Simulation summary

At the r²SCAN level, Au2TeS (space group No. 8) shows a B0 of 22 GPa.

According to r²SCAN, Sc4HfN4 (space group R-3m) has a formation energy from the elements of -1.92 eV per atom.